Calculated properties

According to r2SCAN, TlGa5(OH)6F12 [P-1] has a ρ_calc of 5.06 g/cm³, a decomposition energy (negative if stable) of 16 meV per atom and a cohesive energy of the solid of 4.04 eV atom⁻¹.
According to r²SCAN+rVV10, Li₄RhH₅ [I4/m] has a bulk modulus K of 52 GPa.